Formula & System & Theory & Hirshfeld stockholder charge of the first reactant's rhodium atom [e] & O–H bond length (reacting bond, second reactant) [Å] & O–H Mayer bond order in the second reactant (reacting bond) & Hirshfeld charge at the O center of the second reactant [e] \\
\hline
gas-phase oxidative addition Rh(C$_2$H$_4$)(acac) + CH$_3$OH → RhH(C$_2$H$_4$)(CH$_3$O)(acac) & acac: acetylacetonate & ωB97X-D3(BJ) & 0.33 & 0.96 & 0.98 & -0.26 \\